Simulation summary

AlGa2In2N5 (space group #8) by RS-DDH => computed max. energy gap near E_F 2.038 eV, computed energy gap between occupied and unoccupied states 2.038 eV